First-principles data

At the DFT-PBEsol level, Hf5Fe4Pd (space group P4/mmm) shows a DOS near EF (about ±0.2 eV) of 0.484 states/eV per atom, an arithmetic mean of the Voigt and Reuss shear moduli of 74.52 GPa, an E_VRH of 196.7 GPa, an elastic stiffness c11 of 328.4 GPa, an elastic stiffness c12 of 92.88 GPa and an elastic stiffness c13 of 121.2 GPa.
According to DFT-HSE06, the (11-20) face of ScPtNiGa (space group P-6m2, No. 187) (t_film = 6.2 Å) has a DOS near EF (about ±0.2 eV) of 0.537 states/eV per atom.
At the rVV10 level, Cs2WBr6 (space group Fm-3m, No. 225) shows a DOS near EF (about ±0.2 eV) of 1.320 states/eV per atom.
At the DFT (LDA) level, the (11-20) face of Co5Cu2 (space group R-3m, No. 166) (t_film = 4.9 Å) shows a DOS near EF (about ±0.2 eV) of 1.009 states/eV per atom, an electron spin polarization in an energy window around EF of -65.41 % and a maximum site-projected spin moment of 1.790 μB.
At the DFT-HSE06 level, MnCo4Ni4 (space group I4/mmm) shows a DOS near EF (about ±0.2 eV) of 0.305 states/eV per atom, an electron spin polarization in an energy window around EF of -35.61 % and a maximum site-projected spin moment of 3.788 μB.
According to DFT-r2SCAN, Y5PtAu4 (space group P4/mmm, No. 123) has a DOS near EF (about ±0.2 eV) of 0.556 states/eV per atom.
According to DFT-PBEsol, the (010) face of Ta2NiGe (space group P21/m, No. 11) (t_film = 3.6 Å) has a DOS near EF (about ±0.2 eV) of 0.881 states/eV per atom.
At the DFT-HSE06 level, the (010) face of MnFe3Co (space group Imm2, No. 44) (t_film = 5.2 Å) shows a DOS near EF (about ±0.2 eV) of 0.268 states/eV per atom and an electron spin polarization in an energy window around EF of -0.46 %.
According to MVS, the (100) face of LaRuNAs (space group P4/nmm, No. 129) (t_film = 6.1 Å) has a DOS near EF (about ±0.2 eV) of 0.489 states/eV per atom.
At the DFT (LDA) level, the (110) face of MnNiSn (space group F-43m, No. 216) (t_film = 8.2 Å) shows a DOS near EF (about ±0.2 eV) of 0.575 states/eV per atom and a maximum site-projected spin moment of 4.246 μB.
According to DFT-r2SCAN, the (11-20) surface of MnMoP2 (space group P63/mmc) (6.4 Å film) (remark: doubtful: the cell isn't fully relaxed) has a DOS near EF (about ±0.2 eV) of 0.422 states/eV per atom, an electron spin polarization in an energy window around EF of -9.59 % and a maximum site-projected spin moment of 3.678 μB.
At the DFT-PBEsol level, the (001) surface of Fe6AlSi5 (space group Immm) (17.5 Å film) shows a DOS near EF (about ±0.2 eV) of 0.601 states/eV per atom.
According to r²SCAN+D3(BJ), TaRuRhGe (space group I-4m2) has a DOS near EF (about ±0.2 eV) of 0.247 states/eV per atom and an average electron speed at the Fermi level of 3.647 10⁵ m/s.
According to DFT-HSE06, the (110) surface of Zr2AuB2 (space group Cmmm) (6.1 Å film) has a DOS near EF (about ±0.2 eV) of 0.494 states/eV per atom.
At the DFT-PBEsol level, a film, in (0001) orientation, of Ta2WCo9 (~12 Å thick ({111} of the parent cubic lattice), outermost Co replaced by Ru) (remark: doubtful: the average over energy may be far from the value at the Fermi level itself, and can even change the other way) shows a DOS near EF (about ±0.2 eV) of 1.188 states/eV per atom.
At the DFT-HSE06 level, the (10-10) face of SrAu2Cu (space group R-3m, No. 166) (t_film = 3.8 Å) (remark: doubtful) shows a DOS near EF (about ±0.2 eV) of 0.477 states/eV per atom.
At the DFT-r2SCAN level, the (100) surface of La2Pt2In (space group P4/mbm) (11.8 Å film) (remark: doubtful) shows a DOS near EF (about ±0.2 eV) of 0.600 states/eV per atom.
At the DFT-PBEsol level, the (100) surface of Pd8AgZn2 (space group C2/m) (19.6 Å film) shows a DOS near EF (about ±0.2 eV) of 0.851 states/eV per atom.
According to DFT-r2SCAN, ZrMn2B2 (space group I4/mmm, No. 139) has a DOS near EF (about ±0.2 eV) of 0.550 states/eV per atom, an electron spin polarization in an energy window around EF of 12.08 % and a maximum site-projected spin moment of 2.025 μB.
At the HISS level, the (10-10) surface of Ti2Ni3Cu3 (space group R32) (9.8 Å film) shows a DOS near EF (about ±0.2 eV) of 0.362 states/eV per atom.
According to MGGAC, CaZrP (space group P4/nmm, No. 129) has a DOS near EF (about ±0.2 eV) of 0.243 states/eV per atom.
According to HLE17, the (100) face of Au3InSbBi (space group P21/m, No. 11) (t_film = 14.8 Å) has a DOS near EF (about ±0.2 eV) of 0.430 states/eV per atom.
According to optPBE-vdW, the (100) surface of LaRu2GeSi (space group I4mm) (8.5 Å film) has a DOS near EF (about ±0.2 eV) of 0.802 states/eV per atom.
According to DFT-PBEsol, the (111) face of Y2FeGa6 (space group Fm-3m, No. 225) (t_film = 9.9 Å) has a DOS near EF (about ±0.2 eV) of 0.532 states/eV per atom and a maximum site-projected spin moment of 1.920 μB.